First-principles data

Co-Ni compound Co4Ni in Immm / SevenNet-0 (machine-learned potential) / lowest zone-centre optic mode frequency (negative when imaginary) 104.1 cm⁻¹
Mo-Pt-Ag compound MoPt2Ag in P4/mmm / EAM (force field) / lowest zone-centre optic mode frequency (negative when imaginary) 63.22 cm⁻¹